Calculated properties

Formula & Space group & Theory & Result \\
\hline
Li8TeO6 & R-3 & r2SCAN, averaged at 300 K & mean hole mass 7.64 mₑ \\
Sc$_2$CBr$_2$ & P$\bar{3}$m1, no. 164 & r2SCAN+rVV10, averaged at 300 K & mean hole mass 1.13 mₑ \\
Ca$_5$Ge$_5$H$_2$Br$_{14}$ & P3m1, no. 156 & r2SCAN, averaged at 300 K & mean hole mass 0.69 mₑ \\
RbAgTe & P63/mmc & r2SCAN+rVV10, averaged at 300 K & mean hole mass 0.37 mₑ \\
BiRhS & P2$_1$3, no. 198 & r2SCAN+D4, averaged at 300 K & mean hole mass 0.429 mₑ \\
Ge$_2$SiH & R$\bar{3}$m, no. 166 & r2SCAN+rVV10, averaged at 300 K & mean hole mass 0.49 mₑ \\
Pb$_2$AuI$_7$ & P$\bar{1}$, no. 2 & r2SCAN+rVV10, averaged at 300 K & mean hole mass 1.29 mₑ \\
thallium(III) arsenate & I$\bar{4}$, no. 82 & a calculation of effective masses (r2SCAN on HSE06's structure, without spin-orbit coupling) & mean hole mass 8.04 mₑ; density-of-states mass of the electrons 0.60 mₑ; electron mass in the lightest direction 0.60 mₑ; electron mass in the heaviest direction 0.62 mₑ; electrons' distance to the next band at their edge 5.00 eV; density-of-states mass of the holes 19.37 mₑ \\